Simulation summary

We ran r²SCAN+rVV10 on Ge7HfSe16 in P-4, no. 81 and found that its density is 4.90 g/cm³, its energy above competing phases is 63 meV/atom and its cohesive energy is 3.66 eV/atom.
We ran r²SCAN+rVV10 on MgS3TeZn3 in Pmn21, no. 31 and found that its density is 4.16 g/cm³, its energy above competing phases is 51 meV/atom and its cohesive energy is 3.32 eV/atom.
When ordered Ga0.2Al0.8N in P63mc, no. 186 is calculated with r²SCAN+rVV10, the density is 3.89 g/cm³, the energy above competing phases is 5 meV/atom and the cohesive energy is 5.68 eV/atom.
When Fe8O28P7Si in P1, no. 1 is calculated with r²SCAN+U, the density is 3.87 g/cm³ and the energy above competing phases is 18 meV/atom.
We ran r²SCAN on Li3TaO4 (lithium tantalum oxide) in Pmn21, no. 31 and found that its density is 4.94 g/cm³, its energy above competing phases is 42 meV/atom and its cohesive energy is 5.67 eV/atom.
When ThRuGaH2 (thorium ruthenium gallium hydride) in P63/mmc, no. 194 is calculated with r²SCAN, the density is 9.90 g/cm³, the energy above competing phases is -19 meV/atom, the cohesive energy is 4.53 eV/atom and the states at Fermi level is 0.43 per eV per atom.
We ran r²SCAN on Mg2Pt4As (magnesium platinum arsenide) in P4/mmm, no. 123 and found that its density is 13.25 g/cm³, its energy above competing phases is 118 meV/atom, its cohesive energy is 4.75 eV/atom and its states at Fermi level is 0.23 per eV per atom.
We ran r²SCAN on intermetallic Fe6CoPd in P4/mmm, no. 123 and found that its density is 8.53 g/cm³, its energy above competing phases is 13 meV/atom, its cohesive energy is 4.69 eV/atom and its states at Fermi level is 0.67 per eV per atom.
We ran r²SCAN+rVV10 on Ge2S3Sn in Pmn21, no. 31 and found that its density is 4.49 g/cm³ and its cohesive energy is 3.80 eV/atom.
We ran r²SCAN on Ge3O9Te in P21/c, no. 14 and found that its density is 4.06 g/cm³ and its cohesive energy is 4.51 eV/atom.
We ran r²SCAN+rVV10 on KNa2Zr5Ni4Cu2Sn6 in P3m1 and found that its density is 5.79 g/cm³, its energy above competing phases is 59 meV/atom, its cohesive energy is 4.61 eV/atom and its states at Fermi level is 0.15 per eV per atom.
When CdGa4O12Sc2Ti in P-1, no. 2 is calculated with r²SCAN, the density is 5.07 g/cm³, the energy above competing phases is 31 meV/atom and the cohesive energy is 5.58 eV/atom.